Calculated properties

a-Ni₅₀Zr₅₀ (spin-degenerate calculation) was studied in r²SCAN (remark: not checked against measurements; a learned potential made the glass; rough, from one cell), where its bulk modulus equals 140 GPa.
ZnO (space group P63mc) doped with 1.2×10²¹ cm⁻³ Ti (2.78% of the Zn sublattice) (neutral dopants in a periodic supercell, undoped r2SCAN lattice parameters, without SOC) was studied in r²SCAN (remark: not checked against measurements), where its mean energy of the second-lowest Ti d level in the conduction band (above the valence band edge) equals 2.99 eV, its bottom of the second-lowest Ti d level in the conduction band (above the valence band edge) equals 2.96 eV, its top of the second-lowest Ti d level in the conduction band (above the valence band edge) equals 3.04 eV, its filling of the second-lowest Ti d level in the conduction band equals 0.0 % and its share on Ti of the second-lowest Ti d level in the conduction band equals 80 %.
An In atom (neighbours O at 2.10, 2.13, 2.16, 2.21, 2.23 and 2.36 Å; nearest metal Ga at 3.03 Å; 4.51 Å from the defect) at an O vacancy holding one H (charge 0; as H on metal; the missing O was bonded to 2 Ga and 1 Zn; nearest metals Zn at 2.1 Å, In at 2.1 Å, In at 2.5 Å, Ga at 3.2 Å and Ga at 3.6 Å) in a-InGaZnO (In:Ga:Zn = 2:3:1) was studied in LAK on r²SCAN geometries (remark: not checked against measurements; a learned potential made the glass; the isotropic part lacks core polarization; this form is never the stable one in HSE06), where its A_iso(¹¹⁵In) equals 74.6 MHz, its weakest principal hyperfine coupling to the indium-115 nucleus equals 72.9 MHz, its principal value of A(¹¹⁵In) with the second-largest magnitude equals 73.5 MHz and its largest-magnitude principal value of the ¹¹⁵In hyperfine tensor equals 77.5 MHz.
Within r²SCAN+rVV10 with HSE06 band edges, interstitial F in zinc-blende GaSb [F-43m] (with the pure elements as reservoirs) (remark: an unsure finite-size correction; a lower state may be missing; not checked against measurements) is found to have a formation energy with the Fermi level at midgap of -2.54 eV and a q minimizing the formation energy E_f(q) at E_F = E_g/2 above the VBM of -1 e.
the gas-phase dissociative ionization e⁻ + GeMe3Cl → GeMe2Cl⁺ + CH3 + 2 e⁻ was studied in r²SCAN-D4//ωB97X-D3(BJ) (remark: not checked against measurements), where its thermodynamic threshold energy at 0 K equals 10.13 eV.
the gas-phase reaction GeH3(OH) → GeH2(OH) + H was studied in a collision-limit estimate on CCSD(T)//PBE0-D3(BJ) (remark: not checked against measurements), where its log10(k∞,max/s⁻¹) at 200 °C equals -22.0, its log10(k∞,max/s⁻¹) at 300 °C equals -15.2 and its log10(k∞,max/s⁻¹) at 400 °C equals -10.4.
Within r²SCAN with HSE06 band edges + a polaron self-interaction correction, Gd_Zr in O4 Si1 Zr1 [I4₁/amd, tetragonal] (growth conditions chosen to minimise the dopant's formation energy, chemical potentials of -8.32 eV (Gd) and -9.29 eV (Zr) referenced to the elements) (remark: the guest's 4f shell is frozen; not checked against measurements) is found to have a defect formation energy ΔH_D,q (q = 0, E_F = E_V) of 2.32 eV.
The metal atom (of those within 4 Å) whose 1s level changes most at an O vacancy (charge +2) in amorphous InZnO_x (In/Zn = 1/3) was studied in r²SCAN ΔSCF (remark: not checked against measurements; a learned potential made the glass; some sites include a lasting rearrangement of the glass), where its 1-sigma scatter of the Zn 2p core-electron binding energy shift (ΔCEBE) across 15 sites where the atom concerned is zinc equals 0.21 eV.
Within HSE, the Sigma 17 (410)[001] symmetrical tilt GB in carbon with the diamond structure (remark: from thin grains and few k-points, so it can be tenths of an eV off) is found to have a calculated energy gap E_g of 4.89 eV, a highest occupied level relative to the bulk valence band maximum of -0.41 eV and a lowest unoccupied level with respect to the bulk conduction band bottom of -0.84 eV.
Within transition-state theory on r²SCAN+rVV10, the reaction O-H* + TiI4 → O-TiI3* + HI (first ligand exchange) on low-cristobalite SiO₂(101) carrying 4.9 single (Q³) SiOH groups per 100 Å² (in-plane supercell area of 1.63 nm²) (remark: this method missed its lab check on barriers) is found to have a log10 reaction rate (s⁻¹ per free site, from the gas, 1 Torr, 100 °C) of -0.2, a log10 reaction rate (s⁻¹ per free site, from the gas, 1 Torr, 200 °C) of -0.4, a log10 reaction rate (s⁻¹ per free site, from the gas, 1 Torr, 300 °C) of -0.5, a log10 reaction rate (s⁻¹ per free site, from the gas, 1 Torr, 400 °C) of -0.6, a log_10 k(100 °C) for barrier crossing by the adsorbed reactant (k in s⁻¹) of 4.1 and a log_10 k(200 °C) for barrier crossing by the adsorbed reactant (k in s⁻¹) of 5.8.
Within ωB97M-V/C-PCM//B3LYP-D4, the aqueous reaction H2O2 + GeH2F(GeH3) → H2O + GeHF(OH)(GeH3) (undissociated molecules at 1 mol/L in pure water, no explicit solvent) (remark: checked against only a few measurements) is found to have a G(products) − G(reactants) at 25 °C of -368.8 kJ/mol.
Within rev-vdW-DF2, an ordered monolayer of the thiol C10H5F17S (R-SH → RS* + ½ H2, R = 1H,1H,2H,2H-perfluorodecyl) on bare Ru(0001) (remark: not checked against measurements; a small difference, which magnifies errors) is found to have a differential reaction energy per molecule from 2.27 to 2.65 molecules/nm² (negative = favorable) of -3.2 eV and a differential reaction energy per molecule from 2.65 to 3.17 molecules/nm² (negative = favorable) of -2.5 eV.
Within r²SCAN, an O atom (bonded to 3 In and 1 Zn; 3.53 Å from the defect) at interstitial H (charge -1; as a hydroxyl; nearest metals Zn at 2.5 Å, In at 2.5 Å, In at 2.7 Å, Zn at 2.7 Å and Zn at 2.8 Å) in amorphous InGaZnO4 (cooled at 270 K/ps) (remark: such values missed their lab check; a learned potential made the glass; the structure isn't a minimum in HSE06; it may ionize in a larger cell; metals trap two of the electrons, and in HSE06 such forms are almost never as stable as charge +1; includes a lasting rearrangement of the glass) is found to have a ¹⁷O NMR quadrupolar coupling parameter C_Q of 2.40 MHz and an EFG tensor asymmetry of 0.57.
Within LDA, vacancy-compensated Be-doped Hf₀.₅Zr₀.₅O₂ in the antipolar Pbca structure, 6.25% Be on cation sites, 3.12% V_O on O sites (0 GPa, Hf₁₅Zr₁₅Be₂O₆₂ quasirandom supercell, single configuration) (remark: not checked against measurements) is found to have a shortest edge length of the pseudo-cubic unit cell of 4.983 Å, an intermediate-length cell edge in the pseudocubic setting of 5.035 Å and a longest pseudocubic lattice constant of 5.159 Å.
the aqueous cleavage of the Si-N bond of Si(NHSiH3)2(NH2)-NH2 (a cluster model of silicon nitride) by OH⁻ (3 further explicit waters, etchant at 1 mol/L, associative path) was studied in ωB97M-V/SMD//B3LYP-D4 (remark: this method missed its lab check), where its reactant complex (RC) electronic energy relative to infinitely separated reactants equals -36.7 kJ/mol, its electronic energy of the first transition state (Si-O bond formation) relative to the separated reactants equals -10.7 kJ/mol, its E_el(INT1, adduct) − E_el(separated reactants) equals -50.9 kJ/mol, its ΔE(TS2, H transfer) relative to separated reactants equals -39.7 kJ/mol, its electronic energy of the second reaction intermediate (adduct) measured from the reactants at infinite separation equals -64.9 kJ/mol and its ΔE_el of the Si–N bond-breaking transition state TS3 vs. separated reactants equals -62.6 kJ/mol.
Migration of the oxygen interstitial in Nb [Im-3m, cubic] (path: the lowest for long-range travel) was studied in r²SCAN (remark: an unconfirmed saddle), where its barrier height for migration equals 1.11 eV.
Within ωB97M-V//r²SCAN+rVV10, the reaction Ge2H6 → Ge2H5* + H* (with the H going to the surface's N, opening one of the surface's Si-N bonds) on a-Si₃N₄ slab terminated by NH₂ (4.3 nm⁻²) and NH (4.3 nm⁻²) (A = 1.16 nm² per cell) (remark: not checked against measurements; its edge-sharing tetrahedra may be unusually reactive; one patch of a glass that a learned potential made; the slab has a lower form) is found to have a ΔE_r for forming the adsorbed products from the non-interacting reactants of -0.01 eV.
Within RPBE, a 2-atom Ti cluster on bare TiN(111), ending in Ti (lowest form found, unreacted with the surface) (remark: the same calculation in r2SCAN+rVV10 missed its lab check; the program warned about an electronic state; the slab's magnetism may be an artefact) is found to have an energy gain per atom on clustering of isolated adatoms (positive if clustering is favourable) of 0.06 eV, an adatom detachment energy (one atom, final state an isolated adatom) of 0.11 eV, a ΔE per atom relative to bulk metal of 0.56 eV and a binding energy per atom relative to free atoms (positive = bound) of 4.25 eV.
(cyclopentadienyl)tris(dimethylamido)hafnium adsorbed on a full inhibitor layer of acetic acid (bound by AcOH → C2H3O2* + ½ H2; 7.4 per nm²) on bare (110) face of tungsten (A = 1.48 nm² per cell) was studied in r²SCAN+rVV10, where its d_min(H_molecule–H_inhibitor) equals 2.19 Å, its Δz of the precursor's Hf from the undisturbed layer's top heavy atom, positive above it equals 4.4 Å and its net QTAIM (Bader) charge of the adsorbed species equals 0.00 e.
the perovskite modification of GdScO₃ ((001)-oriented film under -2% biaxial strain, space group P21/m) was studied in LDA (remark: not checked against measurements; 4f levels left out), where its calculated bandgap energy equals 4.38 eV.
Within GGA-PBEsol, B1 Ni4 Y1 [P6/mmm, hexagonal] (cell and coordinates from the r²SCAN meta-GGA) is found to have a (ρ₀λ)_a, constant mean free path of 24.2 ×10⁻¹⁶ Ω m², a (ρ₀λ)_c, constant mean free path of 9.31 ×10⁻¹⁶ Ω m² and a ρλ (constant λ, from direction-averaged σ) of 15.8 ×10⁻¹⁶ Ω m².
the aqueous cleavage of the Si-H bond of Si-H on the dimer of a nine-atom cage cut from Si(100) and capped with H (a cluster model of silicon) by HF2⁻ (3 further explicit waters, etchant at 1 mol/L, associative path) was studied in ωB97M-V/SMD//B3LYP-D4 (remark: this method missed its lab check), where its gas-phase electronic energy term in the Gibbs free energy barrier ΔG‡ at 25 °C equals -16.1 kJ/mol, its ΔΔG‡_solv (continuum model, 25 °C) equals 81.0 kJ/mol, its vibrational zero-point term in the activation Gibbs energy at T = 25 °C equals -4.7 kJ/mol, its thermal enthalpy term ΔH‡_therm of the Gibbs energy of activation at 25 °C equals 4.2 kJ/mol and its −TΔS‡ at 25 °C equals 46.9 kJ/mol.
Within B2GP-PLYP-D3(BJ)//ωB97X-D3(BJ), the electron-induced loss of a singly charged hydrogen cation from gas-phase Ga(O)H leaving neutral GaO and 2 free electrons (remark: not checked against measurements) is found to have a thermodynamic threshold energy at 0 K of 16.75 eV.
Interstitial Fe in bixbyite In2O3 [Ia-3] (charge +3, 5 unpaired electrons, no free-carrier scattering) was studied in PBEsol (partly with r²SCAN force constants) + T-matrix and Boltzmann transport (remark: the same calculation in r2SCAN missed its lab check on dopants that give free carriers; the defect's scattering is probably a little low; leaves out scattering by the defect's spin or reorientation; rough, as it's largely extrapolated to long waves; rough, as an atom is too loosely held to be harmonic), where its phonon heat conductivity for 1 × 10²¹ defects per cubic centimeter at room temperature equals 2.19 W m⁻¹ K⁻¹.
Within r²SCAN, the (C_O–Si_Hf) defect complex in monoclinic HfO₂ (ground-state configuration in each charge state) (remark: not checked against measurements) is found to have an E(3+/2+) - E_VBM of 1.91 eV, a pressure coefficient of ε(+3/+2) − E_V of -15 meV/GPa and a d(E_C − E_T)/dp, +3/+2 level of 20 meV/GPa.
Within harmonic transition-state theory on r²SCAN+rVV10//rev-vdW-DF2, surface decomposition of CH₃C(CH₃)N* to CH₃C(CH₂)N* + H* on the Si termination of CoSi₂(111) (remark: the same calculation in rev-vdW-DF2 missed its lab check on barriers) is found to have a decadic logarithm of the forward rate coefficient in s⁻¹ at 200 °C of -1.6, a decadic logarithm of the forward rate coefficient in s⁻¹ at 300 °C of 0.8, a decadic logarithm of the forward rate coefficient in s⁻¹ at 400 °C of 2.5 and a log₁₀(k_−1/s⁻¹), reverse step, per site with θ = 1 for each reacting adsorbate, T = 300 °C of -0.2.
an Cu atom inserted into amorphous Nb₂O₅ (q = +2 e, Fermi level in mid-gap, arithmetic mean over the global-minimum sites of the cells) was studied in PBEsol on r²SCAN geometries (remark: not checked against measurements; a learned potential made the glass; the glass settled further in some cells), where its formation energy in the Cu-rich limit (bulk Cu reference) equals 0.08 eV and its solution energy relative to a free Cu atom equals -4.00 eV.
An ordered monolayer of the carboxylic acid C13H26O2 (R-COOH → RCOO* + ½ H2, R = dodecyl) on Ag(111) (clean surface) (surface density 5.56 molecules per nm², 2 in each cell) was studied in rev-vdW-DF2 (remark: not checked against measurements), where its energy change per molecule on reaction of the gas with the uncoated surface (negative if energy is released) equals -1.21 eV, its ΔE_rxn per unit area (vs uncoated surface + gas, negative if exothermic) equals -6.7 eV/nm² and its surface work function prior to functionalisation equals 4.77 eV.
Rh_Sc in Al3 Sc1 [Pm-3m, cubic] (rich conditions defined by equilibrium with the elemental solids or by vacancy formation energies falling to zero, other intermetallic or compound phases disregarded) was studied in optB86b-vdW on r²SCAN geometries (remark: not checked against measurements), where its defect formation energy of dissolved Rh, Al-rich chemical potentials, bulk Rh reference equals -0.95 eV and its defect formation energy of dissolved Rh, Sc-rich chemical potentials, bulk Rh reference equals 0.97 eV.
Within ωB97X-D3(BJ), gaseous TeCl(NH2)⁻ (doublet, anion of: amidochlorotellurium) is found to have a zero-point energy of 0.688 eV, a harmonic wavenumber of the lowest-frequency vibration of 60 cm-1 and a highest harmonic frequency of 3645 cm-1.
Within B2GP-PLYP-D3(BJ)//ωB97X-D3(BJ), gas-phase RuI(CO)₃⁺ production via e⁻ + RuI(CO)₄ → RuI(CO)₃⁺ + CO + 2e⁻ (remark: not checked against measurements) is found to have a thermodynamic threshold energy at 0 K of 9.10 eV.
Within harmonic transition-state theory on optB88-vdW//rev-vdW-DF2, the reaction SiHOC(CF3)(CHC(CF3)(O))* → hfac* + SiH* on Cu(111) (hfac: hexafluoroacetylacetonate) (remark: the same calculation in rev-vdW-DF2 missed its lab check on barriers) is found to have a decadic logarithm of the forward rate coefficient in s⁻¹ at 200 °C of 8.6, a decadic logarithm of the forward rate coefficient in s⁻¹ at 300 °C of 9.5, a decadic logarithm of the forward rate coefficient in s⁻¹ at 400 °C of 10.1 and a log₁₀(k_−1/s⁻¹), reverse step, per site with θ = 1 for each reacting adsorbate, T = 300 °C of 11.9.